Computed values

We ran binary-encounter-Bethe (BEB) theory on Hartree-Fock orbitals with an ωB97M-V threshold on gaseous Ru(CO)4 (name: tetracarbonylruthenium) (remark: not checked against measurements; Hartree-Fock's electronic state may differ from DFT's) and found that its electron-impact ionization rate coefficient (Maxwellian electrons, kT = 2 eV) is 5.1e-16 m³/s, its electron-impact ionization rate coefficient (Maxwellian electrons, kT = 3 eV) is 3.2e-15 m³/s, its electron-impact ionization rate coefficient (Maxwellian electrons, kT = 5 eV) is 1.8e-14 m³/s and its electron-impact ionization rate coefficient (Maxwellian electrons, kT = 10 eV) is 9.2e-14 m³/s.
When polar orthorhombic (Pca21) ZrO2 ((011) film, equibiaxial strain +2% (tensile positive)) is calculated with r2SCAN+rVV10, the mean Bader charge of Zr is 2.69 e and the mean Bader charge of O is -1.35 e.
When H diffusing outward at the Cu(111) surface (neglecting tunneling effects, 2.0 hydrogen atoms per square nanometer, reaching the best surface site from the best buried site no deeper than 2.15 Å) is calculated with BEEF-vdW + harmonic transition-state theory on rescaled rev-vdW-DF2 geometries and vibrations, the log10 of the rate constant in s⁻¹ (200 °C) is 12.3, the log10 of the rate constant in s⁻¹ (300 °C) is 12.4 and the log10 of the rate constant in s⁻¹ (400 °C) is 12.5.
When the reaction WCl3(NH2)(g) → WCl3(g) + NH2(g) is calculated with B2GP-PLYP-D3(BJ)//ωB97X-D3(BJ) (remark: not checked against measurements), the bond dissociation energy at 0 K is 3.67 eV.
We ran vdW-DF2 on CF adsorbed on bare NiSi(010), in the setting Pnma, whose b is the shortest axis (coverage 0.89 per nm², intact) (remark: the thin slab distorts; the surface is metastable, as it has a lower form; a bond of the surface opens) and found that its shortest bond from adsorbate C to surface Si is 1.88 Å.
We ran scalar-relativistic PBE0 on an isolated pair of neutral Ni and Br atoms (lowest electronic state found, relative to the separate atoms) (remark: not checked against measurements) and found that its interaction energy (0.6 Å apart) is 866.6 eV, its interaction energy (0.7 Å apart) is 504.5 eV, its interaction energy (0.8 Å apart) is 291.2 eV, its interaction energy (0.9 Å apart) is 167.4 eV, its interaction energy (1 Å apart) is 99.35 eV and its interaction energy (1.1 Å apart) is 60.65 eV.
We ran DD-r2SCAN on an arsenic substitutional on oxygen in alpha-aluminum oxide (ground-state structure at each charge state q) (remark: the supercell may bias an open shell's anisotropy; not checked against measurements) and found that its slope of the formation energy with tensile biaxial strain in the (001) plane (charge 0) is -554 meV/%, its slope of the formation energy with tensile strain under uniaxial stress along [100] (charge 0, minimum over orientations) is -223 meV/% and its slope of the formation energy with tensile strain under uniaxial stress along [100] (charge 0, maximum over orientations) is -182 meV/%.
When a germanium-vacancy complex (Ge_Si–V_Si) in silicon-I (charge -1, spin 3/2, about C3v symmetry, nucleus: Si with 4 Si at 2.36 to 2.37 Å, 6.54 Å from the atom with the most spin, mean of 3 alike) is calculated with PBEsol on HSE06 geometries (remark: the ground state is unsure; the isotropic part lacks core polarization), the isotropic ²⁹Si hyperfine coupling a is -4.74 MHz and the axial ²⁹Si hyperfine coupling b (A∥ = a + 2b) is -1.16 MHz.